{"formula": "PbWO4", "sg": "I41/a", "case": "on the lattice of CaWO4", "xc": "PET-OMat-S (machine-learned potential)", "remark": "without LO-TO splitting", "highest optical phonon frequency at Γ [cm^-1]": 883, "expt.": "unstrained PbWO4 (scheelite, I41/a): highest zone-centre phonon 905 cm⁻¹ (single crystal, Raman, Ag mode)"}